- monoclinic Au5K7Sb4O16 (P2): r2SCAN calculated min. direct gap 1.673 eV
- tetragonal magnesium copper gallium selenide Mg2CuGaSe4 (I-4), at 2 GPa: HSE06 calculated min. direct gap 2.389 eV, median optical excitation energy 6.897 eV